With DD-RSH-CAM, we obtain for Mg on La's site in LaNbO4 (space group I41/a) a transition level above valence band (+2/+1) of 1.94 eV, a transition level below conduction band (+2/+1) of 5.11 eV, a transition level above valence band (+1/-1) of 2.08 eV and a transition level below conduction band (+1/-1) of 4.97 eV.
With r2SCAN with HSE06 band edges, we obtain for a Ga-on-Ge substitution in Al₂GeN₄Zn (space group I4̄2m, No. 121) (remark: further charges may be stable) a transition level above valence band (0/-1) of 0.90 eV and a transition level below conduction band (0/-1) of 3.33 eV.
With HSE06, we obtain for a F-on-S substitution in Ag₂HgS₄Si (space group I4̄2m, No. 121) a transition level above valence band (+1/-1) of 1.29 eV and a transition level below conduction band (+1/-1) of 0.24 eV.
Calculations on a N-on-Se substitution in AlBCu₂Se₄ (space group I4̄, No. 82) with r2SCAN with HSE06 band edges yield a transition level above valence band (0/-1) of 0.10 eV and a transition level below conduction band (0/-1) of 2.54 eV.
Calculations on a Se-on-P substitution in CuP₁₀ (space group P1̄, No. 2) (on the 2i (0.25, 0.91, 0.55) site) with HSE06 yield a transition level above valence band (+1/0) of 1.40 eV, a transition level below conduction band (+1/0) of 0.28 eV, a transition level above valence band (0/-1) of 1.55 eV and a transition level below conduction band (0/-1) of 0.12 eV.
With HSE06, we obtain for a vacant Zn site in La₂MgTe₅Zn (space group Cmc2₁, No. 36) a transition level above valence band (0/-2) of 0.47 eV and a transition level below conduction band (0/-2) of 0.90 eV.
Calculations on Er on Ag's site in Ag2InAlSe4 (space group I-4) (site 2a at 0 0 0) with HSE06 (remark: further charges may be stable; 4f levels left out) yield a transition level above valence band (+2/+1) of 1.52 eV, a transition level below conduction band (+2/+1) of 0.08 eV, a transition level above valence band (+1/0) of 1.54 eV and a transition level below conduction band (+1/0) of 0.07 eV.
With HSE06, we obtain for an Y–W defect pair (Y_Zr–W_Hf) in ordered Hf₀.₅Zr₀.₅O₂ (space group Pc, No. 7) (ordered mixed crystal) (remark: some electrons of W_Hf–Y_Zr(-4) may be the host's own) a transition level above valence band (-3/-4) of 5.18 eV and a transition level below conduction band (-3/-4) of 0.41 eV.